Computed values

We ran DFT (PBEsol) on CoCu2Al4 (C2/m) and found that its N(E) within ~0.4 eV of E_F is 0.554 states/eV per atom.
When tetragonal disilicon carbide (#119) is calculated with GFN1-xTB (tight binding), the N(E) within ~0.4 eV of E_F is 0.061 states/eV per atom.